compound; case; method; remark; result
interstitial N at an asymmetric Σ75 (3 4̄ 0)/(2 1̄1 10) GB in fcc Cu, 52.2°; site ranked 2 of 90 from the most stable by a learned potential, 1.04 solute atoms per nm²; r²SCAN; "not checked against measurements; may depend on the cell's size"; segregation energy relative to the most stable bulk Cu site (negative = bound) -0.73 eV
amorphous InGaZnO4 of low density (5.24 g/cm³); "Ga atom (bonded to 4 O; 3.74 Å from the defect) at an O vacancy holding two H (charge 0; as two H on metals; the missing O was bonded to 2 Ga and 1 Zn; nearest metals Ga at 1.9 Å, Zn at 2.1 Å, Ga at 2.2 Å, In at 3.4 Å and Ga at 3.7 Å)"; r²SCAN; "such values missed their lab check; a learned potential made the glass; the sign means little, as η is near 1"; "nuclear quadrupole coupling constant C_Q of ⁷¹Ga 15.4 MHz; quadrupolar asymmetry parameter ηQ 0.93"
low-cristobalite SiO₂(101) carrying 4.9 surface-bound Cl per nm²; reaction Cl* + aniline → NHPh* + HCl, 1.63 nm² cell; optB88-vdW//r2SCAN+rVV10; r2SCAN+rVV10 missed its lab check on barriers; "transition-state energy relative to the adsorbed state 1.10 eV; ΔE‡ relative to the separated reactants 0.56 eV"
wurtzite ZnO alloyed with Be at 4.17% of the cation sites; stress-free, one quasi-random Zn46Be2O48 cell; r²SCAN; not checked against measurements; "ε11^S (static, ⊥ c) 8.77; clamped static relative permittivity along the c axis 9.58"